Calculated properties

Within r²SCAN, Hf3TiC4 [Cmmm] is found to have a density of states within about 0.4 eV of the Fermi energy of 0.128 states/eV per atom.
A P-on-B substitution in perovskite-type LaRh3B (1 in 8) was studied in r²SCAN+SOC (remark: doubtful: it includes the strain energy of another functional's geometry), where its substitutional energy equals -0.76 eV.
Within AM05, a neutral Ba vacancy (site 2 of 2) in Ba3ZrSn2O9 [P-3m1] (45-atom cell, from the pure elements) (remark: doubtful: it includes the strain energy of another functional's geometry) is found to have a formation energy E_f of 9.12 eV.
Within HSE06@PBE, a SrPbTe2(11-20) slab [R-3m] (7.1 Å film) is found to have a calculated smallest direct gap of 1.083 eV.
a FeSi-type RhSn(001) slab (7.6 Å film) was studied in r²SCAN, where its density of states within about 0.2 eV of the Fermi energy equals 0.563 states/eV per atom.
Within revPBE, a rock-salt LaAs(001) slab [Fm-3m] (6.1 Å film) (remark: doubtful: it includes the strain energy of another functional's geometry) is found to have a specific surface energy of 0.46 J/m².
Neutral interstitial Cd in ScCd3 [P63/mmc] (24-atom cell, Cd-rich) was studied in r²SCAN, where its formation energy E_f equals 2.29 eV.
Within r²SCAN+D3(BJ), Al4AsP3 [P-43m] (remark: doubtful: it includes the strain energy of another functional's geometry) is found to have an energy relative to the composition-weighted average of AlAs and AlP in their F-43m forms of 5.067 meV atom⁻¹.
Within MACE-MPA-0 (machine-learned potential), TiCoNiSi6 [P3m1] is found to have a G_VRH of 61.41 GPa, an aggregate Young's modulus Y (VRH) of 159.9 GPa, a c11 of 202.4 GPa, a c12 of 99.79 GPa, a c13 of 88.43 GPa and a c33 of 257.4 GPa.
Within RPBE, an ε-Ag3Sn(100) slab [Pmmn] (7.3 Å film) (remark: doubtful: it includes the strain energy of another functional's geometry) is found to have a specific surface energy of 0.44 J/m².
Within PBEsol+D3(BJ), an AuAg(11-20) slab [P-6m2] (8.7 Å film) is found to have a density of states within about 0.2 eV of the Fermi energy of 0.358 states/eV per atom.
Within GGA-PBE, a Na3Li3Bi2(11-20) slab [P-6m2] (13.0 Å film) is found to have an EA of 3.44 eV.
A (001) film of HfO2 (about 13 Å thick, with Se for the outermost O) was studied in GGA-PBE, where its calculated smallest direct gap equals 2.183 eV.
A neutral vacant Pd site in PdTeSe [P3m1] (27-atom cell, from the pure elements) was studied in r²SCAN (remark: doubtful: it includes the strain energy of another functional's geometry), where its formation energy E_f equals 1.54 eV.
Within r²SCAN+D3(BJ), a 2D form of ZrSn2S6 [C2/m] (2 layers) is found to have a cleaving energy of 0.30 J/m².
Neutral interstitial H in alpha-Zr [P63/mmc] (36-atom cell) was studied in rSCAN, where its density of states within about 0.4 eV of the Fermi energy equals 0.954 states/eV per atom.
Within SevenNet-0+D3(BJ) (machine-learned potential), LaYAl2O6 [P4/mmm] is found to have a mean atomic volume of 10.5 Å³ per atom.
SbTaSe4 [Cm] was studied in PBE+D3(BJ), where its mean atomic volume equals 24.2 Å³ per atom.
Within GGA-PBEsol, HfWCo [Fmmm] is found to have a mean atomic volume of 15.0 Å³ per atom.
Within GGA-PBEsol, a GaAlNAs(11-20) slab [P3m1] (5.3 Å film) is found to have an EA of 4.20 eV.
Within GGA-PBE, SnSi3 [P3m1] is found to have a formation energy from the elements of 0.16 eV/atom.
Within GGA-PBE, LiRhAl2 [I4/mmm] (under +2% of biaxial strain in the (001) plane) is found to have a density of states within about 0.4 eV of the Fermi energy of 0.380 states/eV per atom.
Experiment gives NiAs (P63/mmc) a band gap of 0 eV (niccolite, metallic, no gap). nickeline (NiAs) [P63/mmc] was studied in vdW-DF-cx, where its calculated band-gap energy equals 0.00 eV.
Within PET-OMAD-S (machine-learned potential), a Ga2PSb(11-20) slab [R3m] (4.0 Å film) is found to have a specific surface energy of 0.48 J/m².
Experimentally, In2Ge2O7 (C2/m) has a band gap of 4.43 eV. thortveitite-type In2Ge2O7 was studied in HSE06@PBE, where its calculated maximum bandgap in the neighbourhood of the Fermi energy equals 3.442 eV and its calculated energy separation between the highest filled and lowest empty states equals 3.442 eV.
As measured, ZrSi2 (Cmcm) has a work function of 3.8 eV (298 K). Within DFT-LDA, a ZrSi2(001) slab [Cmcm] (5.5 Å film) is found to have a work function φ of 4.52 eV.
a GaAlN2(11-20) slab [R3m] (4.7 Å film) was studied in DFT-LDA, where its EA equals 4.29 eV.
a GaAl2P3(11-20) slab [P3m1] (3.8 Å film) was studied in DFT-LDA, where its avg. NN distance rNN equals 2.270 Å, its distance between the top and bottom atomic planes of the slab equals 2.315 Å and its shortest interatomic distance equals 2.261 Å.
HfSnSe4 [P2/m] was studied in PBE+D3(BJ), where its average layer-to-layer distance equals 6.010 Å.
A neutral vacant N site in HfZrCN [R3m] (28-atom cell, from the pure elements) was studied in revPBE (remark: doubtful: it includes the strain energy of another functional's geometry), where its formation energy E_f equals 3.06 eV.
Within GGA-PBE, a 2D form of TiSnS4 [P2/m] (1 layer) (remark: doubtful) is found to have a work function φ of 6.31 eV.
A neutral Ru vacancy (next to 3 Ir and 9 Ru) in Ru5Ir [R32] (24-atom cell, Ir-rich) was studied in GGA-PBEsol, where its formation energy E_f equals 2.89 eV.